Calculated properties

## tetragonal SrTiO3(001) (SrO termination), clean at the outset, carrying 7.4 adsorbed HF per nm², periodic surface cell, 1.21 nm² in area
r²SCAN+rVV10 results
remark: a rebuilt layer, which a real surface needn't reach
change in the vacuum level from the unmodified surface, with potentials aligned deep in the slab: 2.58 eV

## Al(CH3)3 adsorbed on Al-terminated γ-TiAl(110) precovered with 8.8 CH3 per nm², slab area 1.37 × 10⁻¹⁴ cm² per cell
rev-vdW-DF2 results
remark: the surface itself rearranges; an adsorbed state may be short-lived; it may split as it lands; the layer has a lower arrangement that the search missed; the search may have missed a lower arrangement of the layer; may include a further rebuilding of the surface; the layer is metastable
adsorbate Al–C bond length: 1.97 Å

## gaseous Mo(NtBu)F2, name: (tert-butylimido)difluoromolybdenum
binary-encounter-Bethe (BEB) theory on G0W0 levels//ωB97X-D3(BJ) results
remark: not checked against measurements
ionization rate constant Kiz for Maxwellian electrons at Te = 2 eV: 4e-16 m³/s
ionization rate constant Kiz for Maxwellian electrons at Te = 3 eV: 3.3e-15 m³/s
ionization rate constant Kiz for Maxwellian electrons at Te = 5 eV: 2.3e-14 m³/s
ionization rate constant Kiz for Maxwellian electrons at Te = 10 eV: 1.3e-13 m³/s

## amorphous In-Ga-Zn oxide (In:Ga:Zn = 4:1:1), O atom (neighbours In at 2.11 Å (which has 5 O), In at 2.15 Å (5 O), In at 2.19 Å (6 O); 2.65 Å from the defect) at an O vacancy with one H 2.0 Å away (charge 0; as H on metal; the missing O was bonded to 3 In and 1 Zn; the metals nearest to the vacant site are In at 1.9 Å, Ga at 1.9 Å, In at 2.5 Å, In at 3.0 Å and Zn at 3.0 Å)
HSE06 on r²SCAN geometries results
remark: not checked against measurements; a learned potential made the glass; the structure isn't a minimum in HSE06; it may ionize in a larger cell; this form is never the stable one in HSE06
¹⁷O isotropic hyperfine coupling constant: -34.9 MHz
principal ¹⁷O hyperfine coupling constant of smallest magnitude: -21.1 MHz
¹⁷O hyperfine principal value (intermediate in magnitude): -21.4 MHz
principal ¹⁷O hyperfine coupling constant of largest magnitude: -62.3 MHz

## amorphous oxide with a metal composition of In:Ga:Zn = 1:3:6, O atom (of those within 4 Å) whose 1s level changes most at an O vacancy holding one H (charge +1)
r²SCAN results
remark: such values missed their lab check; a learned potential made the glass; some sites include a lasting rearrangement of the glass
average absolute ¹⁷O quadrupole coupling constant C_Q for the 8 sites where O is bonded to 1 Ga and 3 Zn: 3.20 MHz
site-averaged ¹⁷O quadrupolar coupling magnitude abs(C_Q) over 3 sites bonded to 1 In, 1 Ga and 2 Zn: 2.50 MHz

## Si nitride Si-N scission by HF (SiF3-NHSiH3 cluster, aqueous phase), plus 2 explicit H2O, etchant conc. 1 M, proceeding associatively
r²SCAN-D4/SMD//B3LYP-D4 results
remark: this method missed its lab check; in ωB97M-V/SMD it lies below a neighboring minimum, so is no barrier from that side
ΔG‡(TS2, H transfer) measured from the separated reactants at 25 °C: -4.0 kJ/mol

## the reaction Zr(cyclo[CCHCHCHCH])(Cp)* → Zr(Cp)* + cyclo[CCHCHCHCH]* on Si-terminated ZrSi2(021) (axes c < a < b)
harmonic transition-state theory on RPBE//rev-vdW-DF2 results
200 °C forward rate constant, log10(k/s⁻¹): -5.6
300 °C forward rate constant, log10(k/s⁻¹): -2.3
400 °C forward rate constant, log10(k/s⁻¹): 0.0
log10 of the backward rate constant in site⁻¹ s⁻¹ at 300 °C and unit coverages: 1.4

## amorphous oxide with a metal composition of In:Ga:Zn = 1:4:1, O atom (bonded to 1 In and 2 Ga at 1.84 to 2.09 Å), pristine structure from quench run 4
HSE06 on r²SCAN geometries results
remark: such values missed their lab check; a learned potential made the glass
oxygen-17 quadrupolar coupling C_Q: 5.52 MHz

## α-quartz silicon(IV) oxide (P3221), S–Ge defect pair (S_O–Ge_Si), charge -1, spin 1/2, about C1 symmetry, nucleus: O with 1 Si at 1.59 Å and 1 Ge at 1.84 Å, 1.84 Å from the atom with the most spin
r²SCAN on HSE06 geometries results
remark: a lower, rearranged state exists; in a test radical the isotropic part was over 25% off the all-electron value
Fermi contact hyperfine coupling a_iso of ¹⁷O: -132 MHz
electron–nuclear dipolar coupling constant T for ¹⁷O (A∥ = A_iso + 2T): -24.9 MHz

## rupture of the Si–Si bond in SiH2F-SiH3 (a cluster representing silicon) on acid hydrolysis with H3O⁺ in aqueous medium, plus 3 explicit H2O, etchant conc. 1 M, proceeding associatively
PBE0-D3(BJ)/SMD//B3LYP-D4 results
remark: this method missed its lab check; probably too high, as the hydronium must stay beside the bond
overall free-energy barrier ΔG‡ (25 °C, largest climb from the reactants or any earlier minimum): 149.4 kJ/mol
lg(k/s⁻¹) per bond from Eyring theory at 25 °C and c(etchant) = 1 mol/L: -13.4

## clean Al(111) single-crystal surface, ordered monolayer of the carboxylic acid C7H6O2 (R-COOH → RCOO* + ½ H2, R = phenyl), surface density 4.84 molecules per nm², 2 in each cell
BEEF-vdW on rev-vdW-DF2 geometries results
remark: not checked against measurements; a thicker slab binds a little more weakly
ΔE_rxn per molecule (vs uncoated surface + gas, negative if favourable): -1.89 eV

## m-hafnium(IV) oxide, Ti–Mg defect pair (Ti_Hf–Mg_Hf), spin magnetic moments of 1 and 0 μB in charge states -1 and -2, respectively
r²SCAN results
remark: one charge is never the lowest (negative U); the host also self-traps holes; from an extrapolated curve; such barriers missed their lab check, and real ones can be far lower
hole capture barrier Eb (classical, CCD, initial charge state q = -2): 0.07 eV
ΔEb for h⁺ capture (Marcus), initial charge state -2: 0.09 eV

## H-saturated diamond(110), neutral Si atom on C's site, slab model with a 1.07 nm² lateral cell
r²SCAN+rVV10 results
average Si-host bond distance d_avg (surface atomic layer): 1.80 Å
average Si–host bond length for Si in the second atomic layer: 1.75 Å
mean Si–host bond length d_avg at a site in the third atomic layer: 1.73 Å
average Si–host bond length in the fourth layer: 1.73 Å
mean Si–host nearest-neighbor distance in the fifth atomic layer: 1.72 Å

## F-terminated bixbyite Y2O3(111) (3.1 F nm⁻²), reaction YH2* + F* → Y vacancy + YH2F(g) at a top Y atom (originally bonded to 3 O and 3 F), periodic surface cell, 1.94 nm² in area
rev-vdW-DF2//r²SCAN+rVV10 results
remark: not checked against measurements
desorption energy of the etching product: 7.94 eV

## calcium-doped wurtzite ZnO (25% of cation sites), (0001) film, +2% epitaxial strain, one Zn36Ca12O48 SQS supercell
PBEsol results
remark: not checked against measurements
a-axis length: 3.432 Å
c: 5.085 Å

## uncovered (111) face of palladium, C atom (in C5H5Mg; bonded to H, 2 C and Mg; one of 5 alike) of reacted MgCp2 (split into C5H5Mg (on Pd) and C5H5 (on Pd)), surface concentration Γ = 0.95 nm⁻²
r²SCAN ΔSCF on r²SCAN+rVV10 geometries results
remark: its lab check passed, but had no case like this; other products may be lower; a charge-transfer final state, so the main line may lie higher
BE(C 1s) relative to the Fermi edge with single-line experimental calibration: 284.04 eV

## gallium monophosphide, Pt on the Ga site, charge -2, spin 1/2, about Cs symmetry, nucleus: P with 4 Ga at 2.35 to 2.38 Å, 5.88 Å from the atom with the most spin
r²SCAN on HSE06 geometries results
remark: the isotropic part lacks core polarization
³¹P isotropic hyperfine interaction a_iso: 41.9 MHz
b(³¹P) (A∥ = a + 2b): 4.39 MHz

## the fourth transition state in the aqueous cleavage of the Si-N bond of Si(OSiH3)(NH2)2-NHSiH3 (a cluster model of silicon oxynitride) by H2F3⁻, 3 further explicit waters, etchant at 1 mol/L, associative path; at this point: H transfer
B3LYP-D4/C-PCM results
Si–N distance to the leaving group: 1.891 Å
magnitude of the unstable-mode frequency: 778 cm^-1

## gaseous SH(OMe), name: hydrido(methoxo)sulfur
binary-encounter-Bethe (BEB) theory on G0W0 levels//ωB97X-D3(BJ) results
remark: not checked against measurements
total ionization cross section at an incident electron energy of 10 eV: 0.0568 Å²
total ionization cross section at an incident electron energy of 12 eV: 0.450 Å²
total ionization cross section at an incident electron energy of 15 eV: 1.31 Å²
total ionization cross section at an incident electron energy of 20 eV: 3.12 Å²
total ionization cross section at an incident electron energy of 30 eV: 5.89 Å²
total ionization cross section at an incident electron energy of 50 eV: 8.21 Å²

## breaking of the Si-O bond in a cluster model of SiO2, Si(OSiH3)(OH)2-OSiH3, on reaction with HF2⁻ in the aqueous phase, plus 6 explicit H2O, etchant conc. 1 M, proceeding associatively
ωB97M-V/SMD//B3LYP-D4 results
remark: this method missed its lab check
Gibbs free energy of association of the separated reactants into the reactant complex at 25 °C: 23.9 kJ/mol
ΔG_TS1 relative to the sum of the isolated reactants (Si–F bond making, T = 25 °C): 43.6 kJ/mol
Gibbs free energy of the first intermediate (adduct) relative to the separated reactants at 25 °C: 36.0 kJ/mol
Gibbs free energy change from the separated reactants to the second intermediate, an adduct, at 25 °C: 36.6 kJ/mol
TS3 free energy vs. free reactants (Si-O bond rupture, 25 °C): 37.0 kJ/mol
G(product complex) − G(separated reactants) at 25 °C: 23.5 kJ/mol

## gas-phase oxidative addition Rh(EtCp) + CH4 → RhH(EtCp)(CH3)
transition-state theory with Eckart tunneling on PBE0-D3(BJ)//ωB97X-D3(BJ) results
remark: the same calculation in ωB97M-V missed its lab check on rates; needs a change of spin, so may be far slower; may be far slower at low pressure; a path in another spin may be far faster
decadic logarithm of the infinite-pressure rate coefficient in cm³ s⁻¹ molecule⁻¹ for the singlet route at 100 °C: -13.8
decadic logarithm of the infinite-pressure rate coefficient in cm³ s⁻¹ molecule⁻¹ for the singlet route at 200 °C: -13.7
decadic logarithm of the infinite-pressure rate coefficient in cm³ s⁻¹ molecule⁻¹ for the singlet route at 300 °C: -13.7
decadic logarithm of the infinite-pressure rate coefficient in cm³ s⁻¹ molecule⁻¹ for the singlet route at 400 °C: -13.6

## elemental silicon, F–Pt defect pair (F_i–Pt_Si), net spin moment: 1 μB for charge 0, 0 μB for charge -1, metastable defect configuration for charge -1
r²SCAN + one-dimensional multiphonon theory with HSE06 coupling results
remark: one charge would lose its carrier to a band; such values missed their lab check badly, and real capture can be far faster
direct multiphonon electron capture cross-section at 300 K, charge state 0: 1e-16 cm²

## the reaction AlI3* → AlI2* + I* on Al-terminated θ-CuAl2(001) precovered with 2.2 dmap per nm², 1.83 nm² cell, dmap: 1-dimethylamino-2-propoxide
rev-vdW-DF2 results
remark: this method missed its lab check on clean surfaces' barriers; the surface itself rearranges
activation barrier relative to the adsorbed reactant: 0.14 eV

## clean Au(111) single-crystal surface, ordered monolayer of the carboxylic acid C12H24O2 (R-COOH → RCOO* + ½ H2, R = undecyl), surface density 3.92 molecules per nm², 2 in each cell
rev-vdW-DF2 results
remark: not checked against measurements; without the herringbone reconstruction
ΔE_rxn per molecule (vs uncoated surface + gas, negative if favourable): -0.55 eV
SAM formation energy per area vs the unfunctionalized surface and gas-phase precursor (favorable when negative): -2.2 eV/nm²
work function of the unfunctionalized surface: 5.49 eV